Computed values

We ran HSE06 on r2SCAN geometries on an O atom (bonded to 2 In, 1 Ga and 1 Zn at 1.92 to 2.37 Å) in a-InGaZnO4 model prepared by cooling at 270 K/ps (quenched structure 8, no defects) (remark: such values missed their lab check; a learned potential made the glass; the sign means little, as η is near 1) and found that its electric quadrupole coupling constant C_Q of the O-17 nucleus is -2.55 MHz.